First-principles data

## InSbTe₃ [R3m, no. 160]
r2SCAN+rVV10 results
volume: 32.1 Å³/atom